Computed values

- monoclinic tungsten trioxide (WO<sub>3</sub>) (space group P2<sub>1</sub>/c), Ta on the W site: DD-RSH-CAM (remark: this charge state isn't settled) shortest Ta–O bond length, q = +3 1.78 angstrom, displacement of Ta from the lattice site in charge state +3 0.86 angstrom, shortest Ta–O bond length, q = +2 1.81 angstrom, displacement of Ta from the lattice site in charge state +2 0.55 angstrom, shortest Ta–O bond length, q = -1 1.80 angstrom, displacement of Ta from the lattice site in charge state -1 0.04 angstrom